First-principles data

triclinic BaAl2SiSe6 (P1, no. 1) | DFT-r2SCAN | effective mass of electrons: 0.43 m_0
hexagonal BaCuGa (P-6m2, no. 187) | DFT-HSE06 | average DOS within approximately ±0.2 eV of the Fermi level: 0.658 states/eV per atom | avg. Fermi velocity vF: 5.416 10⁵ m/s
cubic Zr2MoCu (Fm-3m, no. 225) | DFT-PBEsol | average DOS within approximately ±0.2 eV of the Fermi level: 0.733 states/eV per atom | avg. Fermi velocity vF: 4.126 10⁵ m/s | arithmetic mean of the Voigt and Reuss shear moduli: 54.84 GPa | E_Hill: 146.5 GPa | C11: 205.4 GPa | C12: 120.7 GPa
monoclinic CuBSSe (Cc, no. 9) | SevenNet-l3i5 (machine-learned potential) | bulk elastic modulus: 91 GPa
monoclinic MgCu2Al (C2/m, no. 12) | DFT-HSE06 | calculated bandgap: 0.00 eV
rock-salt TaC (Fm-3m), -1.6% biaxial strain in the (110) plane | HSE03+SOC | average DOS within approximately ±0.2 eV of the Fermi level: 0.257 states/eV per atom | avg. Fermi velocity vF: 11.46 10⁵ m/s | average in-plane normal stress (+ tensile, − compressive): -12.22 GPa
Heusler Co2MnGa, (111) biaxial strain, ε = +2% | vdW-DF-cx | average DOS within approximately ±0.2 eV of the Fermi level: 0.633 states/eV per atom | avg. Fermi velocity vF: 1.829 10⁵ m/s | spin polarization near the Fermi level: 66.62 % | largest on-site spin moment: 2.754 μB [measured: unstrained Co2MnGa (L21, Fm-3m): ordered moment 3 μB (for Mn)]
monoclinic AlInSi2O7 (C2, no. 5) | DFT-r2SCAN | ΔEf: -2.80 eV per atom
orthorhombic Hg3ZnS2Te2 (Pmm2, no. 25) | PET-MAD-S 1.6 (machine-learned potential) | bulk elastic modulus: 49 GPa
monoclinic MgAl2Se2S2 (P2, no. 3) | PET-MAD-S 1.6+D3(BJ) (machine-learned potential) | ΔEf: -1.29 eV per atom
tetragonal CaNiC (P4_2/mmc, no. 131) | DFT-PBEsol (remark: without LO-TO splitting) | maximum zone-center phonon frequency (no LO-TO splitting): 854 1/cm
tetragonal AgCd2AlTe4 (I-42m, no. 121) | Hartree-Fock | calculated bandgap: 7.47 eV
monoclinic ordered Mg0.6Zn0.1Cd0.3 (Cm, no. 8) | HSEsol | average DOS within approximately ±0.4 eV of the Fermi level: 0.273 states/eV per atom
tetragonal HfGaAl2 (P4/mmm, no. 123) | DFT-HSE06 | C33: 156.9 GPa | C44: 54.19 GPa | Poisson's ratio (Hill): 0.285 | longitudinal sound velocity vl (polycrystalline): 4.854 km/s | isotropic aggregate VS: 2.660 km/s | Debye characteristic temperature from elastic data: 344.2 K
monoclinic Ba2SrPbS4 (P2/m, no. 10) | DFT-r2SCAN (remark: doubtful) | effective mass of electrons: 0.49 m_0
MgYTeSe (Cm) | DFT-r2SCAN | mean atomic volume: 25.0 Å3/atom
tetragonal CaPd3Ge (P4mm, no. 99) | PET-OMat-S (machine-learned potential) | lowest q = 0 optical phonon frequency ν_opt (minus sign if imaginary): 85.75 1/cm
orthorhombic AgAuCuZn (Pmmm, no. 47) | DFT-r2SCAN | average DOS within approximately ±0.2 eV of the Fermi level: 0.273 states/eV per atom | avg. Fermi velocity vF: 11.12 10⁵ m/s | direction-averaged Drude plasma frequency: 8.616 eV | directionally averaged resistivity–mean free path product: 8.178 10⁻¹⁶ Ω m²
wurtzite InAs, -0.8% strain applied along the [0001] axis | DFT-r2SCAN | lowest q = 0 optical phonon frequency ν_opt (minus sign if imaginary): 41.23 1/cm
orthorhombic CrCo2 (Immm, no. 71) | DFT-PBEsol (remark: without LO-TO splitting) | maximum zone-center phonon frequency (no LO-TO splitting): 270 1/cm
orthorhombic Ca2SnTe3 (Immm, no. 71) | DFT-HSE06 | calculated bandgap: 1.54 eV
Au2B (P63/mmc) | DFT-PBEsol | mean atomic volume: 14.1 Å3/atom
CTiV (P3m1), 1 + 1 superlattice | PET-MAD-S 1.6 (machine-learned potential) | maximum zone-centre phonon frequency ω_max of the modelled cell: 641.1 1/cm
tetragonal Ag2ScBO4 (I-4, no. 82), strained +1.2% in shear between [100] and [001] | DFT-r2SCAN | static relative permittivity: 10.5